HSE06 run on TaNb2 (Cmcm) finished: average volume per atom = 18 A^3/atom
PBEsol run on Mg2TeH2 (I4/mmm, #139) finished: average volume per atom = 14 A^3/atom
vdW-DF-cx run on RhAuCu4 (F-43m, #216) finished: average volume per atom = 13 A^3/atom
PBEsol run on SrMgPd2Zn2 (P-3m1) finished: average volume per atom = 20 A^3/atom